Within GGA-PBEsol, SrCa2P2 (P-3m1) (remark: doubtful: it relaxed to a cell whose proportions differ from the given one's by over 8%) is found to have a volume of 27.8 Å³ per atom. A neutral missing Pt atom in MgTiPtPd (F-43m) (32-atom simulation cell) was studied in HSE, where its density of states within about 0.4 eV of the Fermi level equals 0.517 states/eV per atom. Within HISS, ordered Zr0.5Ti0.5NbMn4 (P3m1) (remark: doubtful: the cells may be in different spin or electronic states, so their differences needn't come from the stated change) is found to have a density of states within about 0.4 eV of the Fermi level of 0.580 states/eV per atom and an energy of mixing from ZrNbMn4 and TiNbMn4 in the P-3m1 structure of 746.8 meV/atom. Within GGA-PBEsol, a (110) slab of Sr2MgAg (P4/mmm) (5.5-Å-thick slab) is found to have a surface energy of 0.48 J/m². Within SevenNet-0 (machine-learned potential), a neutral Al vacancy (next to 6 Al, 4 Co and 4 Ru) in Ru2Co3NiAl6 (Pmmm) (24-atom cell, from the pure elements) is found to have a formation energy of 3.58 eV. The (110) surface of Hf2MoPd (P4/mmm) (7.0 Å film) was studied in r²SCAN, where its surface energy equals 2.22 J/m². Within HISS, GaAl4AsSb4 (R3m) is found to have a theoretical smallest direct gap of 0.630 eV and a hole mass (harmonic mean over directions) of 0.190 m_e. Within GGA-PBEsol, a neutral Al-on-Au antisite in La2AuAl6Ge4 (R-3m) (52-atom simulation cell) is found to have a density of states within about 0.4 eV of the Fermi level of 0.335 states/eV per atom. A Cr substitutional on Sn in Cd2SnSe4 (I-4) (on 1 of 5 sublattice sites) was studied in TASK, where its net spin moment of the cell equals 2 μB and its largest spin moment on one atom equals 2.807 μB. Within HSE, Y2SiS (I4_1/amd) is found to have an elastic constant C33 of 177.3 GPa, an elastic constant C44 of 40.22 GPa and a Poisson's ratio (Hill average) of 0.214. Within HSE, NbMoCr3C2 (Cm) is found to have a density of states within about 0.4 eV of the Fermi level of 0.406 states/eV per atom and an energy of mixing from Mo2Cr3C2 and Nb2Cr3C2 in the C2/m structure of 6.521 meV/atom. Within HSE, Ag4TiTe4 (I-42m) is found to have an onset of strong absorption (10 per μm) of 2.141 eV, a reflectance at 589 nm of 33.53 %, a refractive index at 589 nm of 3.705, an extinction coefficient at 589 nm of 0.400, a refractive index at 193 nm of 2.217 and an extinction coefficient at 193 nm of 1.675. ZrTi2Sn2Se10 (C2/m) was studied in r²SCAN+D3(BJ), where its mean spacing of the layers equals 6.151 Å. Within rVV10, SnZnSSe (P3m1) (remark: without LO-TO splitting) is found to have a highest zone-center phonon frequency of 312 cm⁻¹. Sc substituting for Pt in L12 Pt3Ag (Pm-3m) (1 in 24) was studied in PET-OMAD-S (machine-learned potential), where its substitution energy equals -3.14 eV. Within MACE-MPA-0 (machine-learned potential), Sc3CrS6 (R-3) is found to have a bulk modulus of 61 GPa. Cl substituting for Se in BaAg2SnS3Se (P1) (1 in 4) was studied in r²SCAN, where its substitution energy equals 0.23 eV. V5Cr3 (P4/mmm) was studied in GGA-PBEsol (remark: without LO-TO splitting), where its highest zone-center phonon frequency equals 322 cm⁻¹. ordered ZnS0.4Se0.2Te0.4 (R3m) was studied in Stillinger-Weber (force field), where its bulk modulus equals 95 GPa. Y2ZrRh3 (P-3m1) was studied in r²SCAN+SOC, where its density of states within about 0.2 eV of the Fermi level equals 0.603 states/eV per atom. Within HSE, a neutral H interstitial in Mg3MnN3 (P-3) (42-atom cell, from the pure elements) (remark: doubtful: it includes the strain energy of another functional's geometry) is found to have a formation energy of 0.39 eV. A Lu substitutional on Sr (site 2 of 2) in Sr2GeS4 (P2_1/m) (on 1 of 8 sublattice sites) was studied in LDA (remark: doubtful: the moment doesn't fit the electron count, so bands are partly filled on this k-mesh), where its net spin moment of the cell equals 0.836 μB and its largest spin moment on one atom equals 0.107 μB. Within HSE, a Fe substitutional on Mn in Mn4Ir7Ge6 (Im-3m) (on 1 of 8 sublattice sites) (remark: not the ground state; doubtful: it includes the strain energy of another functional's geometry) is found to have a substitution energy of 0.99 eV. Pt2PdB (Cmcm) was studied in vdW-DF2, where its density of states within about 0.2 eV of the Fermi level equals 0.450 states/eV per atom.